crystal; space group; system; method; Cu solution enthalpy [eV]; Cu solution enthalpy at saturation [eV]; volume change per Cu solute atom [Å3]; change in heat of solution ΔH_sol on going from the elemental reference to saturation [eV]
ordered Hf₀.₈Zr₀.₂N; I4/m; dilute Cu impurity; r2SCAN meta-GGA; 1.17; 1.17; -1.8; 0.00
Ti3GaC; Cmcm; dilute Cu solute; r2SCAN meta-GGA; -0.10; 0.22; -2.2; 0.32
Ti₄AlC₃; P6₃/mmc; dilute Cu impurity; r2SCAN meta-GGA; 1.10; 1.26; -1.4; 0.16
Ta₃AlC₂; P6₃/mmc; dilute Cu impurity; r2SCAN meta-GGA; 0.82; 1.04; -0.4; 0.22
ordered Hf₀.₅Zr₁.₅N; P-3m1; dilute Cu impurity; r2SCAN meta-GGA; 1.78; 2.32; 10.9; 0.54
Co₈Ir; I4/mmm; dilute Cu impurity; r2SCAN meta-GGA; 0.26; 0.26; -4.1; 0.00
Mo₃B₂; P4/mbm; dilute Cu impurity; r2SCAN meta-GGA; 0.35; 0.35; -3.9; 0.00
AlHf₄N₃; P6₃/mmc; dilute Cu impurity; r2SCAN meta-GGA; 0.55; 1.04; -1.6; 0.49
Ti₈N₅; P-4m2; dilute Cu impurity; r2SCAN meta-GGA; 1.89; 1.91; -1.0; 0.02
Ta₂CrB₂; P4/mbm; dilute Cu impurity; r2SCAN meta-GGA; 0.77; 0.77; 0.4; 0.00
Hf₄N₅; I4/m; dilute Cu impurity; r2SCAN meta-GGA; 1.92; 1.92; 3.3; 0.00
Co₂N; Pnnm; dilute Cu impurity; r2SCAN meta-GGA; 0.52; 0.52; 1.6; 0.00